Compound & Symmetry & Theory & Remark & Mixing energy relative to InGaSSe and InAlSSe in the P3m1 structure [meV/atom] \\
\hline
In$_3$AlGa$_2$S$_3$Se$_3$ & Cm & r2SCAN+rVV10 & doubtful: it includes the strain energy of another functional's geometry & -2.360 \\